| compound | symmetry | system | method | remark | result | lab value |
|---|---|---|---|---|---|---|
| TiS2 | R-3m | - | QSGW | - | computed band gap Eg 0.39 eV | TiS2 (1T, P-3m1): band gap 0.17 eV |
| CrSiF6 | P-1 | - | r2SCAN+U+rVV10 | the magnetic order is undecided | maximum local magnetic moment 3.18 μB; μ0M 0.52 T; magnetic energy difference ΔE = E_other − EFM (lowest-energy other order) 0.0 meV per magnetic atom | - |
| Ta4Pt5Ge5 | I-4 | - | r2SCAN | - | formation energy from the elements -0.53 eV per atom | - |
| Sn2GeO6 | P21/c | (10-2) slab | r2SCAN+rVV10 | - | γ_surf 1.58 J/m² | - |